DFT results

The (110) surface of tetragonal Ta₂Nb₂CrN₅ (tantalum niobium chromium nitride) (space group I4mm) (6.5 Å thick) was studied in BEEF-vdW (remark: not the ground state; doubtful: it includes the strain energy of another functional's geometry), where its surface energy equals 1.35 J/m².

The (001) surface of Mo2As3 (space group P21/m) (8.6 Å film) was studied in PBEsol, where its surface energy equals 1.56 J/m².

the tetragonal intermetallic HfTi₂Ga₂ (100) surface (space group P4/mbm) (3.6 Å thick) was studied in HISS (remark: doubtful: it includes the strain energy of another functional's geometry), where its surface energy equals 2.31 J/m².

the tetragonal intermetallic FeNiCu₂ (110) surface (space group P4mm) (5.3 Å thick) was studied in PET-OMat-S (machine-learned potential), where its surface energy equals 1.99 J/m².

the monoclinic Y₅SiSe₅ (100) surface (space group C2/m) (12.1 Å thick) was studied in r2SCAN, where its surface energy equals 1.25 J/m².

The (001) surface of monoclinic KAlS₂ (potassium aluminum sulfide) (space group C2/c) (5.1 Å thick) was studied in SevenNet-l3i5 (machine-learned potential) (remark: doubtful: the cells may differ in a second way, such as a distortion that only some of them made, so their differences needn't come from the stated change), where its surface energy equals 0.30 J/m².

Within r2SCAN, the trigonal intermetallic La₂Au₆Al (112̄0) surface (space group P3̄m1) (9.4 Å thick) is found to have a surface energy of 0.92 J/m².

Within r2SCAN, the tetragonal intermetallic Y₄IrAg₃ (110) surface (space group P4/mmm) (4.9 Å thick) is found to have a surface energy of 1.02 J/m².

Within LDA, the (11-20) surface of TiNb3C2P2 (space group P3m1) (6.5 Å film) (remark: doubtful: it includes the strain energy of another functional's geometry) is found to have a surface energy of 2.99 J/m².

the orthorhombic intermetallic Ca₂IrPdZn (100) surface (space group Imm2) (6.2 Å thick) was studied in PBEsol, where its surface energy equals 1.28 J/m².

The (10-10) surface of ScCuIn (space group P-62m) (6.3 Å film) was studied in MACE-MPA-0 (machine-learned potential), where its surface energy equals 1.24 J/m².

The (110) surface of orthorhombic LaYNi₂Ge₄ (lanthanum yttrium nickel germanide) (space group Amm2) (4.4 Å thick) was studied in HSE06 (remark: doubtful: it includes the strain energy of another functional's geometry), where its surface energy equals 1.29 J/m².

The (010) surface of AgCdInS3 (space group Cm) (8.1 Å film) was studied in r2SCAN, where its surface energy equals 0.41 J/m².

Within LDA, the (112̄0) surface of trigonal RbCrVCl₆ (rubidium chromium vanadium chloride) (space group P312) (12.4 Å thick) (remark: doubtful: it includes the strain energy of another functional's geometry) is found to have a surface energy of 0.44 J/m².

Within WC, the (110) surface of orthorhombic HfTiTe₄ (hafnium titanium telluride) (space group Imma) (5.5 Å thick) (remark: doubtful: it includes the strain energy of another functional's geometry) is found to have a surface energy of 0.43 J/m².

The (11-20) surface of TaSnSe2 (space group P-6m2) (8.5 Å film) was studied in r²SCAN-L (remark: doubtful: it includes the strain energy of another functional's geometry), where its surface energy equals 0.78 J/m².